Computed values

PET-MAD-S 1.6 (machine-learned potential) predicts that Cs₂Li₂SeTe [P4mm, no. 99] has an elastic constant C44 of 9.19 GPa, an isotropic Poisson ratio (VRH) of 0.249, a longitudinal sound velocity v_l (polycrystalline) of 2.845 km s⁻¹, an aggregate shear-wave velocity V_S of 1.644 km s⁻¹ and a Debye temperature from elastic constants of 171.4 K.